With r2SCAN meta-GGA, we obtain for monoclinic BiO₆Sr₂Ta (space group C2/m) a density of 7.43 g/cm³ and a cohesive energy of 5.84 eV/atom.
With r2SCAN meta-GGA, we obtain for tetragonal GaIn₁₄Sn (space group P4/mmm) a magnetic moment of 0.00 μB/atom.
Calculations on rhombohedral HgSSeZn (space group R3m) with strained cells' levels (r²SCAN, without spin-orbit coupling) yield an electrons' deformation potential of 5.4 eV.
With HSE06 hybrid DFT, we obtain for tetragonal LaMoO₄ (space group I4₁/a) a computed band gap of 1.69 eV.
Calculations on NaGaS2 (space group I-42d) with r2SCAN meta-GGA yield a formation energy of -1.13 eV/atom.
Calculations on tetragonal Ag₃Ba₂Bi₄Li (space group P4mm) with r2SCAN meta-GGA yield a density of 8.25 g/cm³, an energy above competing phases of 19 meV/atom, a cohesive energy of 2.89 eV/atom and a states at Fermi level of 0.32 per eV per atom.
With r²SCAN+rVV10, we obtain for the (100) surface of MgGa2SnN4 (space group Pmn21) a surface energy of 2.00 J/m2.
Calculations on monoclinic N₄Ta₂Zr (space group C2/m) with r²SCAN, for the best-conducting or the mean polarisation (remark: above a zero of ε1 at 2.38 eV that is too damped to count) yield an energy of the lowest plasmon for the best-conducting or the mean polarisation of 16.05 eV.